DFT results

Q: What does DFT (PBE) give for ZrSi2C3 in P63mc?
A: The average volume per atom is 12.4 Å^3/atom.